Calculated properties

When half-Heusler YNiSb (at 2 GPa) is calculated with GW (G0W0 from PBE), the computed minimum direct energy gap is 1.644 eV.
When rhombohedral SrHgO<sub>2</sub> in R-3m, #166 is calculated with DFT-r2SCAN, the computed minimum direct energy gap is 3.292 eV.